First-principles data

compound & case & method & remark & result \\
\hline
gas-phase reaction AlH(CH3)Cl → AlH(CH3) + Cl & - & a collision-limit estimate on CCSD(T)//PBE0-D3(BJ) with Lindemann falloff & not checked against measurements & lg(k_upper / s⁻¹) at 300 °C, 100 Pa of N2 -29.5 \\
amorphous In-Ga-Zn-O (In:Ga:Zn = 2:2:1) & Ga atom (bonded to 5 O; to 4 O without the defect; 2.66 Å from the defect) at interstitial H (charge -1; as a hydroxyl; nearest metals Zn at 2.3 Å, Zn at 2.4 Å, Ga at 2.7 Å, Zn at 2.7 Å and Ga at 2.7 Å) & LAK on r²SCAN geometries & such values missed their lab check; a learned potential made the glass; the structure isn't a minimum in HSE06; metals trap two of the electrons, and in HSE06 such forms are almost never as stable as charge +1 & gallium-71 quadrupolar coupling C_Q -11.0 MHz \\
Cl–Au pair (neutral atoms, isolated) & lowest electronic state found, relative to the separated-atom limit & scalar-relativistic LDA & not checked against measurements & energy relative to the separated atoms at R = 0.3 Å 7806.1 eV; energy relative to the separated atoms at R = 0.35 Å 5247.0 eV; energy relative to the separated atoms at R = 0.4 Å 3637.6 eV; energy relative to the separated atoms at R = 0.45 Å 2573.9 eV; energy relative to the separated atoms at R = 0.5 Å 1862.8 eV; energy relative to the separated atoms at R = 0.6 Å 1042.0 eV \\
adsorption structure of TiCl4 on bare, non-hydroxylated β-Ga2O3(010) & molecularly adsorbed at 0.73 per nm² & ωB97M-V//r²SCAN+rVV10 & not checked against measurements; partly dissociated, with a bond stretched by over 18%; the surface is metastable, as it has a lower form; a bond of the surface opens & ΔE_ads (negative means binding) -3.47 eV \\